Crystal & Symmetry & System & Method & Result \\
\hline
PdNiTe₄ & No. 10 & +6.75% shear strain between [001] and [010] & rVV10 & density of states within about 0.2 eV of the Fermi level 0.532 states/eV per atom; energy relative to the unstrained cell 13.05 meV/atom; shear stress 2.435 GPa \\
Ba₂IrO₄ & No. 139 & -1% biaxial strain in the (110) plane & LAK & density of states within about 0.2 eV of the Fermi level 0.500 states/eV per atom \\